Calculated properties

Crystal  System  Method  Remark  Stable charge with the Fermi level at the VBM of amorphous Al2O3 [e]  Stable charge with the Fermi level at the CBM of amorphous Al2O3 [e]
interstitial H near the interface of amorphous Al2O3 on amorphous SiO2  3.0 Å into the amorphous Al2O3 from interface 1, bonded to 1 O at charge +1, bonded to 2 Al at charge -1  HSE06  one site in one model; shallow levels aren't counted; its depth differs with its charge  1  -1